Relaxed structures from a DFT study of cyclo[CCHCHCHCH] adsorbed on Si/Ti-terminated Ti5Si3(0001)

They can include metastable forms and reference structures, such as a clean host or a free molecule. Learned potentials proposed many of the starting structures, and made any amorphous part.

A slab (C5H4Si36Ti54, net moment 2.8 μB), relaxed in rev-vdW-DF2 with the first 48 atoms held:
99
Lattice="12.894 0 0 -6.447 11.1665 0 0 0 25" pbc="T T F"
Si 6.447 0.807 6
Si 2.525 1.458 6
Si 10.369 1.458 6
Ti 0 1.858 6
Ti 4.838 2.793 6
Ti 8.056 2.793 6
Si 0 4.529 6
Si 3.922 5.18 6
Si 8.972 5.18 6
Ti 6.447 5.58 6
Ti -1.609 6.515 6
Ti 1.609 6.515 6
Si 6.447 8.251 6
Si -2.525 8.902 6
Si 2.525 8.902 6
Ti 0 9.303 6
Ti -4.838 10.237 6
Ti 4.838 10.237 6
Ti 4.298 0 7.276
Ti 8.596 0 7.276
Ti -2.149 3.722 7.276
Ti 2.149 3.722 7.276
Ti -4.298 7.444 7.276
Ti 4.298 7.444 7.276
Ti 1.609 0.929 8.552
Ti 11.285 0.929 8.552
Ti 6.447 1.864 8.552
Si 3.922 2.264 8.552
Si 8.972 2.264 8.552
Si 0 2.915 8.552
Ti 4.838 4.651 8.552
Ti 8.056 4.651 8.552
Ti 0 5.586 8.552
Si -2.525 5.987 8.552
Si 2.525 5.987 8.552
Si 6.447 6.637 8.552
Ti -1.609 8.373 8.552
Ti 1.609 8.373 8.552
Ti 6.447 9.308 8.552
Si -3.922 9.709 8.552
Si 3.922 9.709 8.552
Si 0 10.36 8.552
Ti 4.298 0 9.829
Ti 8.596 0 9.829
Ti -2.149 3.722 9.829
Ti 2.149 3.722 9.829
Ti -4.298 7.444 9.829
Ti 4.298 7.444 9.829
Ti 0 1.849 11.028
Ti -4.886 10.265 11.03
Ti 4.885 10.265 11.031
Si 6.447 0.776 11.069
Si 2.554 1.482 11.121
Si 10.338 1.483 11.121
Ti 4.874 2.802 11.08
Ti 8.018 2.803 11.078
Si 0 4.486 11.144
Si 3.909 5.177 11.057
Si 8.985 5.176 11.056
Ti 6.447 5.544 11.085
Ti -1.589 6.527 11.089
Ti 1.59 6.526 11.088
Si -2.581 8.925 11.143
Si 2.581 8.925 11.143
Ti 0 9.267 11.088
Si 6.447 8.211 11.194
Ti 4.353 0.026 12.526
Ti 8.541 0.024 12.527
Ti 2.215 3.753 12.539
Ti 10.68 3.756 12.54
Ti 4.294 7.316 12.522
Ti 8.601 7.315 12.523
Si -3.85 9.614 13.367
Si 3.851 9.614 13.368
Ti 1.49 0.885 13.475
Ti 11.404 0.886 13.474
Ti 6.447 1.837 13.468
Si 0 3.02 13.466
Ti 4.832 4.637 13.464
Ti 8.062 4.636 13.464
Ti 0 5.635 13.494
Ti -1.566 8.347 13.475
Ti 1.565 8.346 13.475
Si 3.933 2.259 13.688
Si 8.962 2.259 13.684
Si 6.447 6.599 13.701
Si 0 10.316 13.731
Si -2.48 6.003 13.759
Si 2.481 6.002 13.757
Ti 6.448 9.377 13.787
C -0.001 0.193 14.935
C -5.299 10.618 15.415
C 5.301 10.615 15.418
H -4.269 11.003 15.487
H 4.27 10.996 15.493
C 5.746 9.425 16.084
C 7.155 9.427 16.082
H 5.102 8.667 16.526
H 7.802 8.671 16.522

A slab (C5H4Si36Ti54, net moment 1.2 μB), relaxed in rev-vdW-DF2 with the first 48 atoms held:
99
Lattice="12.894 0 0 -6.447 11.1665 0 0 0 25" pbc="T T F"
Si 6.447 0.807 6
Si 2.525 1.458 6
Si 10.369 1.458 6
Ti 0 1.858 6
Ti 4.838 2.793 6
Ti 8.056 2.793 6
Si 0 4.529 6
Si 3.922 5.18 6
Si 8.972 5.18 6
Ti 6.447 5.58 6
Ti -1.609 6.515 6
Ti 1.609 6.515 6
Si 6.447 8.251 6
Si -2.525 8.902 6
Si 2.525 8.902 6
Ti 0 9.303 6
Ti -4.838 10.237 6
Ti 4.838 10.237 6
Ti 4.298 0 7.276
Ti 8.596 0 7.276
Ti -2.149 3.722 7.276
Ti 2.149 3.722 7.276
Ti -4.298 7.444 7.276
Ti 4.298 7.444 7.276
Ti 1.609 0.929 8.552
Ti 11.285 0.929 8.552
Ti 6.447 1.864 8.552
Si 3.922 2.264 8.552
Si 8.972 2.264 8.552
Si 0 2.915 8.552
Ti 4.838 4.651 8.552
Ti 8.056 4.651 8.552
Ti 0 5.586 8.552
Si -2.525 5.987 8.552
Si 2.525 5.987 8.552
Si 6.447 6.637 8.552
Ti -1.609 8.373 8.552
Ti 1.609 8.373 8.552
Ti 6.447 9.308 8.552
Si -3.922 9.709 8.552
Si 3.922 9.709 8.552
Si 0 10.36 8.552
Ti 4.298 0 9.829
Ti 8.596 0 9.829
Ti -2.149 3.722 9.829
Ti 2.149 3.722 9.829
Ti -4.298 7.444 9.829
Ti 4.298 7.444 9.829
Ti -1.574 6.54 11.027
Ti 1.574 6.54 11.026
Ti -0.001 9.273 11.034
Si 6.447 0.759 11.126
Si 2.545 1.468 11.074
Si 10.349 1.468 11.074
Ti 0 1.828 11.089
Ti 4.861 2.809 11.087
Ti 8.033 2.809 11.086
Si 0 4.503 11.148
Si 3.871 5.207 11.135
Si 9.023 5.207 11.136
Ti 6.447 5.552 11.092
Si 6.447 8.232 11.066
Si -2.557 8.923 11.145
Si 2.555 8.922 11.145
Ti -4.872 10.258 11.075
Ti 4.87 10.257 11.075
Ti 4.252 0.028 12.533
Ti 8.643 0.026 12.532
Ti 2.139 3.647 12.535
Ti 10.756 3.647 12.535
Ti 4.364 7.478 12.527
Ti 8.529 7.477 12.527
Si -2.579 5.946 13.447
Si 2.579 5.946 13.447
Ti 1.625 0.936 13.476
Ti 11.271 0.935 13.475
Ti 6.448 1.877 13.488
Ti 4.858 4.639 13.486
Ti 8.036 4.638 13.485
Ti 6.447 9.301 13.466
Si 0 10.403 13.517
Ti 0 5.678 13.579
Ti -1.548 8.343 13.578
Ti 1.548 8.343 13.579
Si 3.962 2.285 13.722
Si 8.933 2.284 13.72
Si 0 2.886 13.704
Si 6.447 6.589 13.738
Si -3.943 9.722 13.666
Si 3.944 9.722 13.669
C 0 7.411 14.997
H -2.193 7.634 15.601
H 2.193 7.636 15.601
C -1.135 7.919 15.768
C 1.135 7.921 15.768
C -0.704 8.637 16.891
C 0.703 8.638 16.891
H -1.352 9.113 17.624
H 1.351 9.114 17.624

A slab (C5H4Si36Ti54, net moment 2.5 μB), relaxed in rev-vdW-DF2 with the first 48 atoms held:
99
Lattice="12.894 0 0 -6.447 11.1665 0 0 0 25" pbc="T T F"
Si 6.447 0.807 6
Si 2.525 1.458 6
Si 10.369 1.458 6
Ti 0 1.858 6
Ti 4.838 2.793 6
Ti 8.056 2.793 6
Si 0 4.529 6
Si 3.922 5.18 6
Si 8.972 5.18 6
Ti 6.447 5.58 6
Ti -1.609 6.515 6
Ti 1.609 6.515 6
Si 6.447 8.251 6
Si -2.525 8.902 6
Si 2.525 8.902 6
Ti 0 9.303 6
Ti -4.838 10.237 6
Ti 4.838 10.237 6
Ti 4.298 0 7.276
Ti 8.596 0 7.276
Ti -2.149 3.722 7.276
Ti 2.149 3.722 7.276
Ti -4.298 7.444 7.276
Ti 4.298 7.444 7.276
Ti 1.609 0.929 8.552
Ti 11.285 0.929 8.552
Ti 6.447 1.864 8.552
Si 3.922 2.264 8.552
Si 8.972 2.264 8.552
Si 0 2.915 8.552
Ti 4.838 4.651 8.552
Ti 8.056 4.651 8.552
Ti 0 5.586 8.552
Si -2.525 5.987 8.552
Si 2.525 5.987 8.552
Si 6.447 6.637 8.552
Ti -1.609 8.373 8.552
Ti 1.609 8.373 8.552
Ti 6.447 9.308 8.552
Si -3.922 9.709 8.552
Si 3.922 9.709 8.552
Si 0 10.36 8.552
Ti 4.298 0 9.829
Ti 8.596 0 9.829
Ti -2.149 3.722 9.829
Ti 2.149 3.722 9.829
Ti -4.298 7.444 9.829
Ti 4.298 7.444 9.829
Ti 4.871 10.262 11.031
Si 6.45 0.777 11.077
Si 2.551 1.478 11.12
Si 10.34 1.477 11.068
Ti -0.002 1.832 11.061
Ti 4.871 2.803 11.083
Ti 8.027 2.803 11.079
Si 0.004 4.49 11.108
Si 3.904 5.18 11.069
Si 8.999 5.176 11.071
Ti 6.452 5.543 11.085
Ti -1.586 6.531 11.093
Ti 1.588 6.531 11.095
Si -2.582 8.935 11.143
Si 2.578 8.928 11.14
Ti 0.002 9.274 11.071
Ti -4.894 10.273 11.052
Si 6.443 8.214 11.187
Ti 4.334 0.044 12.538
Ti 8.586 0.039 12.53
Ti 2.182 3.743 12.543
Ti 10.736 3.707 12.539
Ti 4.293 7.341 12.531
Ti 8.605 7.334 12.52
Ti 11.307 0.867 13.399
Si -3.837 9.615 13.404
Si 3.857 9.626 13.444
Ti 6.469 1.843 13.465
Ti 8.084 4.648 13.468
Ti 4.824 4.669 13.473
Ti 0.006 5.539 13.502
Ti -1.538 8.336 13.451
Ti 1.553 8.341 13.462
Ti 1.688 0.928 13.594
Si 0.015 2.868 13.603
Si 3.981 2.303 13.692
Si 8.963 2.275 13.701
Si -2.468 5.984 13.72
Si 2.476 5.999 13.739
Si 6.455 6.593 13.689
Si 0.011 10.33 13.687
Ti 6.434 9.35 13.781
C -5.617 10.956 15.22
C 5.843 10.914 15.382
H 11.666 0.666 15.46
C -5.174 9.679 15.746
H -4.136 9.387 15.9
C 5.439 9.655 15.955
C 6.608 8.894 16.16
H 4.431 9.371 16.248
H 6.649 7.894 16.587

A slab (C5H4Si36Ti54, net moment 0.9 μB), relaxed in rev-vdW-DF2 with the first 48 atoms held:
99
Lattice="12.894 0 0 -6.447 11.1665 0 0 0 25" pbc="T T F"
Si 6.447 0.807 6
Si 2.525 1.458 6
Si 10.369 1.458 6
Ti 0 1.858 6
Ti 4.838 2.793 6
Ti 8.056 2.793 6
Si 0 4.529 6
Si 3.922 5.18 6
Si 8.972 5.18 6
Ti 6.447 5.58 6
Ti -1.609 6.515 6
Ti 1.609 6.515 6
Si 6.447 8.251 6
Si -2.525 8.902 6
Si 2.525 8.902 6
Ti 0 9.303 6
Ti -4.838 10.237 6
Ti 4.838 10.237 6
Ti 4.298 0 7.276
Ti 8.596 0 7.276
Ti -2.149 3.722 7.276
Ti 2.149 3.722 7.276
Ti -4.298 7.444 7.276
Ti 4.298 7.444 7.276
Ti 1.609 0.929 8.552
Ti 11.285 0.929 8.552
Ti 6.447 1.864 8.552
Si 3.922 2.264 8.552
Si 8.972 2.264 8.552
Si 0 2.915 8.552
Ti 4.838 4.651 8.552
Ti 8.056 4.651 8.552
Ti 0 5.586 8.552
Si -2.525 5.987 8.552
Si 2.525 5.987 8.552
Si 6.447 6.637 8.552
Ti -1.609 8.373 8.552
Ti 1.609 8.373 8.552
Ti 6.447 9.308 8.552
Si -3.922 9.709 8.552
Si 3.922 9.709 8.552
Si 0 10.36 8.552
Ti 4.298 0 9.829
Ti 8.596 0 9.829
Ti -2.149 3.722 9.829
Ti 2.149 3.722 9.829
Ti -4.298 7.444 9.829
Ti 4.298 7.444 9.829
Ti 8.024 2.81 11.025
Ti 6.439 5.547 11.034
Si 2.551 1.474 11.095
Si 10.316 1.481 11.14
Ti -0.014 1.832 11.079
Ti 4.893 2.836 11.11
Si -0.014 4.504 11.067
Si 3.877 5.211 11.138
Si 8.998 5.194 11.081
Ti -1.584 6.533 11.085
Ti 1.563 6.528 11.069
Si 6.441 8.202 11.126
Si -2.555 8.911 11.081
Si 2.535 8.903 11.056
Ti -0.008 9.261 11.073
Ti -4.866 10.237 11.082
Ti 4.858 10.25 11.097
Si 6.448 0.763 11.177
Ti 2.07 3.737 12.502
Ti -2.134 3.761 12.537
Ti -4.265 7.425 12.536
Ti 4.23 7.489 12.534
Ti -2.174 11.112 12.529
Ti 2.157 11.06 12.529
Ti 1.554 0.89 13.424
Ti 7.888 4.537 13.357
Ti 1.597 8.352 13.45
Ti 11.317 0.897 13.481
Si 9.035 2.195 13.469
Si 3.841 2.257 13.538
Ti -0.015 5.561 13.463
Si 6.418 6.684 13.511
Ti -1.638 8.361 13.466
Ti 6.438 9.332 13.483
Ti 4.843 4.614 13.552
Ti 6.494 1.82 13.73
Si -0.014 2.866 13.712
Si -2.515 5.987 13.708
Si 2.494 5.983 13.651
Si -3.966 9.704 13.709
Si -0.012 10.3 13.665
Si 3.958 9.721 13.763
C 4.998 2.823 15.049
C 6.239 3.616 15.088
H 6.3 4.758 15.066
C 5.297 1.619 15.774
C 7.233 2.858 15.795
H 4.603 0.791 15.906
H 8.211 3.223 16.103
C 6.657 1.617 16.168
H 7.173 0.811 16.683
